Calculated properties

[r²SCAN + harmonic transition-state theory] PtAl₂ in No. 225, Bᵢ diffusion, B_Pt at rest (Pt ejected), p(B₂H₆) = p(H₂) = 1 bar, infinite dilution, compound formation suppressed (remark: not checked against measurements; the lowest interstitial has a host atom off its site, which may take a high barrier to reach; in the undisturbed crystal it would dissolve less, bind to vacancies much more strongly and perhaps move faster; reaching this path from the most stable site may cost more; beyond the dilute limit, so only a formal value): log10 of the permeability in atoms/(m s) (800 °C) = 15.2